r2SCAN meta-GGA gives interstitial H in amorphous InGaZnO4 (charge +1, as a hydroxyl whose O is bonded to Zn at 1.99 Å, Zn at 2.04 Å, In at 2.15 Å, with the next O 1.57 Å from H) (remark: a learned potential made the glass; this method's wavenumbers just missed their lab check) a harmonic O-H stretching frequency of 2860 cm-1, a R_O-H of 1.007 angstrom and a Bader charge of H of 0.62 e.

transition-state theory on r2SCAN+rVV10 predicts that the reaction [C2H3O2]* + AlMe3 → Me* + [C2H3O2]AlMe2 (AlMe3 = trimethylaluminium) at a full inhibitor layer of acetic acid (bound by AcOH + OH* → C2H3O2* + H2O; 3.4 per nm²), less one molecule per cell, on amorphous SiO<sub>2</sub> film surface with an areal OH density of 4.1/nm² (1.45 nm² cell, gas at 10 Pa) (remark: not checked against measurements; from a constrained structure, not a true saddle; one patch of a glass that a learned potential made; the slab has a lower form; with estimated vibrations) has a log10 of the prefactor of the reaction from the adsorbed state in s⁻¹ at 250 °C of 13.1 and a decadic logarithm of the rate coefficient in s⁻¹ for reaction out of the adsorbed state at 250 °C of 1.9.